We ran r2SCAN with semicore states on a Zn atom (bonded to 4 O at 1.89 to 2.27 Å) in low-density a-InGaZnO4 model with ρ = 5.53 g·cm⁻³ (non-defective cell, melt-quench realization 6) (remark: such values missed their lab check; a learned potential made the glass) and found that its C_Q(⁶⁷Zn) is 47.0 MHz.